Calculated properties

DFT-HSE06 predicts that the neutral O vacancy (V_O) (site 2 of 2) in rhodium molybdenum oxide Rh₂MoO₆ (P4₂/mnm) (calculated in a cell of 36 atoms) has a density of states within about 0.4 eV of the Fermi level of 0.041 states/eV per atom. HISS predicts that the neutral Ca vacancy (V_Ca) in calcium copper platinum germanide CaCuPtGe₂ (I4̄m2) (calculated in a cell of 25 atoms) has a density of states within about 0.4 eV of the Fermi level of 0.352 states/eV per atom. DFT-PBEsol predicts that the lanthanum gold zinc silicide LaAuZn₂Si (C2) has a density of states within about 0.4 eV of the Fermi level of 0.371 states/eV per atom. DFT-PBEsol predicts that Zr₂Ir₃In₂ intermetallic (Cm) has a density of states within about 0.4 eV of the Fermi level of 0.541 states/eV per atom. PBEsol+D3(BJ) gives Ca₈As₅S (I4̄) a density of states within about 0.4 eV of the Fermi level of 0.483 states/eV per atom. rVV10 gives a neutral Sb-on-Sn antisite in SnSbTe3 (P-1) (30-atom cell) a density of states within about 0.4 eV of the Fermi level of 0.468 states/eV per atom. DFT-HSE06 gives substitutional Gd on the Nb site (Gd_Nb) (4-fold site) in niobium silicide Nb₃Si₂ (P4/mbm) (1 in every 18 substituted) a density of states within about 0.4 eV of the Fermi level of 0.420 states/eV per atom, a spin polarisation near the Fermi level of 0.68 %, a net spin moment of the cell of 7.112 μB and a largest spin moment on one atom of 7.097 μB. DFT (LDA) predicts that substitutional Cu on the Ni site (Cu_Ni) (site 2 of 3) in platinum nickel germanide PtNi₃Ge₄ (Pm) (16.7% Cu substitution) has a density of states within about 0.4 eV of the Fermi level of 0.345 states/eV per atom. DFT-r2SCAN predicts that CoPtNiAl₃ intermetallic (P4/mmm) has a density of states within about 0.4 eV of the Fermi level of 0.417 states/eV per atom. BEEF-vdW predicts that Co substituting for Fe in Fe2PtNiN (P4/mmm) (1 in 12) has a density of states within about 0.4 eV of the Fermi level of 0.843 states/eV per atom, a spin polarisation near the Fermi level of -62.72 %, a net spin moment of the cell of 36.48 μB and a largest spin moment on one atom of 2.701 μB. DFT-HSE06 gives Ti2V3Ir (R-3m) a density of states within about 0.4 eV of the Fermi level of 0.365 states/eV per atom. optB86b-vdW predicts that Ge substituting for C in Sc2C (P-3m1) (25% Ge) has a density of states within about 0.4 eV of the Fermi level of 0.951 states/eV per atom. DFT-r2SCAN gives the scandium rhodium nickel boride ScRhNi₂B (P4/mmm) a density of states within about 0.4 eV of the Fermi level of 0.598 states/eV per atom. r2SCAN+D3(BJ) gives neutral interstitial O (Oᵢ) in scandium zirconium zinc nitride ScZr₂ZnN (P4/mmm) (calculated in a cell of 30 atoms) a density of states within about 0.4 eV of the Fermi level of 0.497 states/eV per atom. DFT-HSE06 predicts that a neutral Ge interstitial in Ba2Ag4Sn3Ge (P-4m2) (30-atom cell) has a density of states within about 0.4 eV of the Fermi level of 0.368 states/eV per atom. DFT-HSE06 predicts that the platinum bismuth antimonide PtBiSb (P2₁3) has a density of states within about 0.4 eV of the Fermi level of 0.198 states/eV per atom. DFT-PBEsol gives Al4Te3S (Pm-3m) a density of states within about 0.4 eV of the Fermi level of 0.365 states/eV per atom and a highest zone-centre vibration of the computed cell of 230.2 cm⁻¹. TM predicts that substitutional Zr on the Ta site (Zr_Ta) (site 1 of 4) in Ta₅Mo₃ intermetallic (I4mm) (1 in every 20 substituted) has a density of states within about 0.4 eV of the Fermi level of 0.943 states/eV per atom. DFT-r2SCAN predicts that substitutional P on the C site (P_C) (site 1 of 2) in Ti₅C₄O (R3̄m) (1 in every 16 substituted) has a density of states within about 0.4 eV of the Fermi level of 0.344 states/eV per atom. HSE12s gives Sn₃SiGe₄ (Pmm2) a density of states within about 0.4 eV of the Fermi level of 0.035 states/eV per atom. DFT-r2SCAN gives substitutional Bi on the Ta site (Bi_Ta) in B1 TaC (1 in every 27 substituted) a density of states within about 0.4 eV of the Fermi level of 0.260 states/eV per atom. WC gives substitutional O on the F site (O_F) (2-fold site) in indium aluminum fluoride In₂AlF₆ (C2/m) (4.17% O substitution) a density of states within about 0.4 eV of the Fermi level of 0.030 states/eV per atom. DFT-PBEsol gives substitutional C on the N site (C_N) in hafnium zirconium nitride Hf₅Zr₂N₂ (C2/m) (1 in every 8 substituted) a density of states within about 0.4 eV of the Fermi level of 0.870 states/eV per atom. DFT-PBEsol predicts that the neutral Ta vacancy (V_Ta) in TaSiC₂ (R3m) (calculated in a cell of 28 atoms) (remark: doubtful: the average over energy may be far from the value at the Fermi level itself, and can even change the other way) has a density of states within about 0.4 eV of the Fermi level of 0.257 states/eV per atom. DFT-HSE06 gives substitutional Sn on the As site (Sn_As) in BiAsSe (Pnma) (1 in every 8 substituted) a density of states within about 0.4 eV of the Fermi level of 0.144 states/eV per atom. DFT-PBEsol predicts that substitutional Pb on the In site (Pb_In) in yttrium indium tin carbide Y₄InSnC₂ (P6̄m2) (1 in every 4 substituted) has a density of states within about 0.4 eV of the Fermi level of 0.528 states/eV per atom. DFT-r2SCAN predicts that neutral antisite Ta on the Sb sublattice (Ta_Sb) in tantalum antimonide Ta₅Sb₄ (I4/m) (calculated in a cell of 27 atoms) has a density of states within about 0.4 eV of the Fermi level of 0.473 states/eV per atom. HSE12 predicts that substitutional Ir on the Rh site (Ir_Rh) in V₇Rh intermetallic (Im3̄m) (1 in every 4 substituted) has a density of states within about 0.4 eV of the Fermi level of 0.845 states/eV per atom. HSE12s predicts that GdIrIn intermetallic (P31m) has a density of states within about 0.4 eV of the Fermi level of 0.527 states/eV per atom, a spin polarisation near the Fermi level of 11.30 % and a largest spin moment on one atom of 7.153 μB. r2SCAN+D3(BJ)-ATM predicts that CaPt₂In intermetallic (P6₃/mmc) has a density of states within about 0.4 eV of the Fermi level of 0.382 states/eV per atom. r2SCAN+SOC gives La substituting for Y (14-fold site) in Y4RuPt3 (P4/mmm) (1 in 16) a density of states within about 0.4 eV of the Fermi level of 0.423 states/eV per atom. DFT-r2SCAN gives substitutional Ag on the Rh site (Ag_Rh) in L12 VRh₃ (1 in every 24 substituted) a density of states within about 0.4 eV of the Fermi level of 0.722 states/eV per atom.